Simulation summary

reaction Al(N(CH3)2)(Me-amd)* → Al(Me-amd)* + N(CH3)2* on Al/Cu-terminated θ-CuAl2(101), Me-amd: N,N'-dimethylacetamidinate by rev-vdW-DF2 (remark: this method puts whole depositions too far uphill) → ΔE$_{rxn}$ (species adsorbed separately) 0.18 eV
bond-breaking step that turns adsorbed TiF$_{3}$ into adsorbed TiF$_{2}$ plus fluorine adatom on Si/Ti-terminated Ti$_{5}$Si$_{3}$(0001) by RPBE//rev-vdW-DF2 (remark: this method puts whole depositions too far uphill; the program warned about an electronic state) → ΔE$_{rxn}$ (species adsorbed separately) -0.26 eV